DFT results

Compound & Symmetry & System & Functional & ⟨d$_{NN}$⟩ [Å] & Distance from hafnium to the closest atom in its first coordination shell [Å] & Longest Hf bond length in the first coordination shell [Å] \\
\hline
HfTi3Si2C6 & P3m1 & +1.5% biaxial strain in the (0001) plane, other dimensions held & r2SCAN & 1.989 & 2.108 & 2.220 \\